Relaxed structures from a DFT study of the aqueous cleavage of the Si-O bond of Si(OH)3-OGa(OH)2(H2O) (a cluster model of a silicate of Ga) by acid hydrolysis with H3O⁺; 3 further explicit waters

They can include metastable forms and fragments. Learned potentials proposed many of the starting structures.

An intermediate (1 Ga, 16 H, 11 O and 1 Si atoms, charge +1, singlet), relaxed in B3LYP-D4 in a continuum of water:
29
pbc="F F F"
O 1.276 -1.073 -1.144
Ga -0.137 -1.595 0.262
O 0.222 -3.422 0.207
O 1.18 -1.285 1.798
O -0.582 0.312 0.468
Si 0.32 1.931 0.405
O 0.745 1.512 -1.189
O 1.283 1.303 1.646
O -1.172 2.61 0.746
O -1.645 -1.93 1.663
O -1.264 0.456 -2.776
O 1.187 3.42 0.262
O -1.55 -1.629 -1.212
H 1.238 -0.087 -1.297
H 0.389 -3.72 -0.699
H -1.18 3.578 0.719
H 2.034 -1.73 1.682
H 1.322 2.16 -1.622
H 2.062 1.837 1.859
H 1.358 -0.296 1.857
H -1.608 -1.368 2.456
H -0.578 0.943 -2.263
H -1.662 -2.848 1.983
H 2.188 -1.286 -0.89
H -2.036 1.043 -2.796
H -1.539 0.456 0.438
H 1.174 3.999 1.037
H -1.532 -2.441 -1.744
H -1.493 -0.85 -1.854

The products' complex (1 Ga, 16 H, 11 O and 1 Si atoms, charge +1, singlet), relaxed in B3LYP-D4 in a continuum of water:
29
pbc="F F F"
O 0.906 -1.12 -1.266
Ga -0.772 -1.799 -0.466
O -1.113 -3.573 -0.785
O 0.292 -2.174 1.284
O -1.752 -0.55 0.485
Si 0.749 1.448 2.207
O 1.128 2.411 0.925
O 1.608 0.061 1.978
O -0.801 1.019 2.307
O 0.909 1.451 -1.624
O -1.717 -1.313 -2.216
O 1.19 2.285 3.536
O -1.604 1.251 -2.715
H 1.706 -1.339 -0.758
H -0.766 -4.149 -0.089
H 0.841 -1.4 1.583
H 0.889 -2.939 1.247
H 0.893 3.351 0.959
H 2.557 0.098 1.783
H -1.182 0.4 1.598
H 1.018 1.865 -0.733
H -1.394 -1.79 -2.998
H -0.731 1.472 -2.312
H 0.939 -0.118 -1.434
H -1.704 -0.328 -2.445
H -2.368 -0.053 -0.073
H 0.921 1.966 4.411
H -2.26 1.755 -2.209
H 1.618 1.81 -2.181
